With rev-vdW-DF2, we obtain for Ge3 S2 Se1 (space group P3m1, #156) a magnetic moment per atom of 0.00 μ_B/atom. Calculations on the (001) facet of CaSc2Te4 (calcium scandium telluride) (space group P2/m, #10) with r2SCAN+rVV10 yield a surface energy of 0.57 J/m^2.